amorphous phase of In2O3, reaction In-O + CH3OH → In-OCH3 + H-O of one molecule with one In-O bond, at one 2.23 Å bond picked for a low transition state, with the attacked In bonded to 5 O, and the leaving O to 4 In at angles of 95°, 109° and 111° to the bond, in the product / r²SCAN+rVV10 (remark: a learned potential made the glass; other bonds change too; the molecule falls apart with no barrier) / In–O distance for the scissile bond (attacked to departing atom): 3.48 Å / distance between the attacked In and the O of the molecule: 2.11 Å / separation between the incoming molecule's O and the transferred H: 1.41 Å / O(leaving)–H(transferred) distance: 1.02 Å